r²SCAN gives FePtMn3Ni3 [Pm] (remark: doubtful: it includes the strain energy of another functional's geometry) a ΔE_mix vs. P-6m2 FePtNi6 and P-6m2 FePtMn6 of -299.8 meV per atom.